DFT (PBEsol) run on SiO2(101) (α-cristobalite, 4.9 single silanols/nm²), band of the Si-O stretch of OH bonded to Hf and Si (one mode per cell) at the reacting site after the step Hf-O-H* + SiCl4 → Hf-O-SiCl3* + HCl (earlier: HfCl4 binds at O-H and loses Cl as HCl, then H2O replaces the grafted group's Cl with OH, releasing HCl (three times)), 1.6 nm² cell (remark: not checked against measurements; another conformer than in r2SCAN+rVV10; a dipole slope is far from the other methods'; the product may have lower forms; rough, from few k-points) finished: in-plane IR intensity per cell (x + y) = 250 km/mol
DFT (PBEsol) run on H-terminated Si(110) (apart from the reaction site), band of the Si-H stretch of SiH bonded to three Si (3 modes per cell) beside the reacting site before the step SiHCl3(g) → SiCl3* + H* (at two bonded surface atoms (bare Si and bare Si)), 1.3 nm² cell (remark: not checked against measurements; rough, from few k-points) finished: in-plane IR intensity per cell (x + y) = 210 km/mol
rev-vdW-DF2 run on NH2/NH-terminated β-Si3N4(0001) (6.0 NH2 nm⁻², 6.0 NH nm⁻²), band of the Si-N stretch of NH2 bonded to Si (one mode per cell) at the reacting site after the step N-H* + SiMe2(NMe2)2 → N-SiMe(NMe2)2* + CH4, 1.5 nm² cell (remark: not checked against measurements; the product may have lower forms) finished: IR intensity per cell with the field normal to the surface = 9.8 km/mol